Computed values

rev-vdW-DF2 run on CH3C(CH3)(O)NC(CH3)N adsorbed on Cu(111) finished: nearest-neighbour N_ads–Cu_surf distance = 1.95 Å, nearest-neighbour O_ads–Cu_surf distance = 2.02 Å, longest intra-adsorbate C-C bond length = 1.53 Å, longest carbon-nitrogen bond length in the adsorbate = 1.48 Å, C–O bond length in the adsorbate = 1.43 Å